DFT results

[HSE06] 4-fold vacancy in polar HfO2 (Δμ(O) = −2 eV): thermal depth of the first trapped electron = 2.59 eV, relaxation energy (1st e⁻) = 1.36 eV, optical ionization energy of the first trapped electron = 3.95 eV, E_binding = 0.000 eV